With HSE06 hybrid DFT, we obtain for the (100) surface of ZrNbNiSi2 in C2/m (8.7 Å film) (remark: doubtful: it includes the strain energy of another functional's geometry) a surface energy of 2.7 J/m2.